DFT results

Calculations on orthorhombic NbIr (space group Pmma) with vdW-DF3-opt2 yield a density of states within about 0.4 eV of the Fermi level of 0.864 states/eV per atom.

With TM, we obtain for tetragonal In5BP2As4 (space group P4mm) (remark: doubtful) a density of states within about 0.4 eV of the Fermi level of 0.391 states/eV per atom.

With r2SCAN+SOC, we obtain for cubic MoMnAs (space group P-43m) (+1.5% uniaxial strain along [110], other dimensions held) a density of states within about 0.4 eV of the Fermi level of 0.410 states/eV per atom.

Calculations on tetragonal Sc6Ru4CuAu (space group I4/mmm) (+3% shear strain between [100] and [001]) with DFT (PBEsol) yield a density of states within about 0.4 eV of the Fermi level of 0.492 states/eV per atom, an energy relative to the unstrained cell of 2.614 meV/atom and a shear stress of 1.673 GPa.

Calculations on WPd12 (space group Im-3) with r2SCAN-L yield a density of states within about 0.4 eV of the Fermi level of 1.176 states/eV per atom.

With DFT (r2SCAN), we obtain for trigonal CsMnFeO6 (space group P-31m) (remark: not the ground state) a density of states within about 0.4 eV of the Fermi level of 0.400 states/eV per atom, a spin polarisation near the Fermi level of 73.86 % and a largest spin moment on one atom of 2.346 μB.

Calculations on hexagonal Ti3ZnN2 (space group P63/mmc) with DFT (r2SCAN) yield a density of states within about 0.4 eV of the Fermi level of 0.488 states/eV per atom.

With DFT-LDA, we obtain for monoclinic MnV2S2Se2 (space group C2/m) (spins up-up-down) a density of states within about 0.4 eV of the Fermi level of 0.932 states/eV per atom, a spin polarisation near the Fermi level of -4.88 % and a largest spin moment on one atom of 1.880 μB.

Calculations on trigonal NbW2MoSe8 (space group P3m1) with DFT-LDA yield a density of states within about 0.4 eV of the Fermi level of 0.240 states/eV per atom.

With DFT (PBEsol), we obtain for hexagonal La6CuPdAl6Si4 (space group P-62m) a density of states within about 0.4 eV of the Fermi level of 0.502 states/eV per atom.

Calculations on YSc3Pd8Cu4 (space group Immm) with WC yield a density of states within about 0.4 eV of the Fermi level of 0.327 states/eV per atom.

Calculations on Mn2FePtNi8 (space group Cm) (+1.6% biaxial strain in the (100) plane) with DFT (r2SCAN) yield a density of states within about 0.4 eV of the Fermi level of 0.527 states/eV per atom, a spin polarisation near the Fermi level of -37.62 %, a largest spin moment on one atom of 3.732 μB, an energy relative to the unstrained cell of 6.564 meV/atom and a mean in-plane stress, positive in tension of 5.604 GPa.

With BLYP, we obtain for MnCo2Sn (space group I4/mmm) (remark: not the ground state) a density of states within about 0.4 eV of the Fermi level of 0.767 states/eV per atom and a largest spin moment on one atom of 3.181 μB. When MnCo2Sn (L2_1, Fm-3m) is measured, the ordered moment is 3.6 μB (for Mn).

Calculations on tetragonal Mg2HfZrRh2Ga2 (space group P-4m2) (P-4m2 order with 67% unlike pairs) with r2SCAN+rVV10 yield a density of states within about 0.4 eV of the Fermi level of 0.503 states/eV per atom.

Calculations on tetragonal SrMg2Pt4Si4 (space group I-42m) (at 5 GPa) with rev-vdW-DF2 yield a density of states within about 0.4 eV of the Fermi level of 0.282 states/eV per atom.

With DFT (r2SCAN), we obtain for hexagonal IrCu11 (space group P-62m) (on the lattice of IrCo11) a density of states within about 0.4 eV of the Fermi level of 0.383 states/eV per atom.

Calculations on orthorhombic Nb3Mo13 (space group Amm2) with DFT (PBEsol) (remark: doubtful) yield a density of states within about 0.4 eV of the Fermi level of 0.511 states/eV per atom.

With HSEsol, we obtain for W4Te7S (space group Pm) (+0.75% biaxial strain in the (001) plane) a density of states within about 0.4 eV of the Fermi level of 0.152 states/eV per atom.

Calculations on tetragonal IrRh2Pt12 (space group I4/m) (at 10 GPa) with DFT (r2SCAN) yield a density of states within about 0.4 eV of the Fermi level of 1.428 states/eV per atom.

With DFT (PBEsol), we obtain for rhombohedral Ti3Ni4 (space group R-3) a density of states within about 0.4 eV of the Fermi level of 0.895 states/eV per atom.

With DFT (r2SCAN), we obtain for trigonal In2AlN2Sb (space group P3m1) (remark: doubtful) a density of states within about 0.4 eV of the Fermi level of 0.150 states/eV per atom.

Calculations on orthorhombic Hf3Zr2TiCu6 (space group Cmm2) (on the lattice of Hf3Zr2TiAg6) with r2SCAN+D3(BJ) yield a density of states within about 0.4 eV of the Fermi level of 0.614 states/eV per atom.

With BEEF-vdW, we obtain for Pt4NiAg (space group P4/mmm) (spins alternating (001) planes) a density of states within about 0.4 eV of the Fermi level of 1.135 states/eV per atom and a largest spin moment on one atom of 0.810 μB.

Calculations on cubic YPd2Bi (space group Pm-3m) with TPSS (remark: doubtful) yield a density of states within about 0.4 eV of the Fermi level of 0.365 states/eV per atom.